Computed values

We ran r2SCAN on tetragonal SrCaSi (#129) and found that its ΔEf is -0.50 eV/atom. We ran r2SCAN+rVV10 on orthorhombic MoP2O8 (#18) and found that its ΔEf is -2.22 eV/atom. We ran r2SCAN on tetragonal TiNi5Si (#123) and found that its ΔEf is -0.43 eV/atom. When hexagonal YbRh6As4 (#187) is calculated with r2SCAN, the ΔEf is -0.73 eV/atom. When hexagonal Zr2Fe3Sn (#194) is calculated with r2SCAN, the ΔEf is -0.25 eV/atom. When Sr2Au2AsP (P-6m2) is calculated with r2SCAN, the ΔEf is -1.05 eV/atom. We ran r2SCAN on rhombohedral Mg4SnSi (#166) and found that its ΔEf is -0.21 eV/atom. When orthorhombic CsTlNiF6 (#74) is calculated with r2SCAN+U, the ΔEf is -2.38 eV/atom. We ran r2SCAN on orthorhombic LaNb2N4 (#63) and found that its ΔEf is -1.37 eV/atom. When triclinic Na2CuMnCl6 (#1) is calculated with r2SCAN+U, the ΔEf is -1.51 eV/atom. We ran r2SCAN on monoclinic Rb3Na2AgF9 (#12) and found that its ΔEf is -2.36 eV/atom. We ran r2SCAN on monoclinic Sr2SnGe (#11) and found that its ΔEf is -0.74 eV/atom. We ran r2SCAN on rhombohedral Pt4Ag (#166) and found that its ΔEf is -0.01 eV/atom. We ran r2SCAN on Y3AlN2 (P63/mmc) and found that its ΔEf is -1.36 eV/atom. When orthorhombic CuMg14VO16 (#47) is calculated with r2SCAN+U, the ΔEf is -2.85 eV/atom. When monoclinic Mg17GaAl11 (#8) is calculated with r2SCAN, the ΔEf is -0.03 eV/atom.